| compound | case | theory | remark | result |
|---|---|---|---|---|
| isolated Co adatom at the A step of stepped Pd(111) (square microfacet) | - | transition-state theory on PBEsol | the same calculation in r2SCAN+rVV10 missed its lab check on barriers; the adatom is metastable, as it's lower once it enters or rearranges the surface; the prefactor is assumed, and may be tenfold off; only a scale, as the barrier is under 3 kT | single-path rate of adatom descent at the step via atomic exchange at 400 °C 2.1e+11 s⁻¹ |
| O interstitial near the HfO2/GaN(0001) interface | 3.3 Å into the GaN from interface 1, the Ga face, (0001), of GaN against HfO2, bonded to 4 Ga at charge +2, bonded to 2 Ga + 1 N at charge 0 | HISS | one site in one model; shallow levels aren't counted; includes a wider rearrangement of the stack; the defect moves or rebonds away from this site | stable charge state q at EF = EV (GaN) 2 e; stable charge q at the GaN conduction-band edge Fermi level position 0.00 e |